Computed values

formula & space group & theory & average volume per atom [Å^3/atom] \\
\hline
Sc$_{2}$IrAl$_{3}$ & P6$_{3}$/mmc, No. 194 & r²SCAN & 17.0 \\
LiScPtSi & F$\bar{4}$3m, No. 216 & r²SCAN & 14.7 \\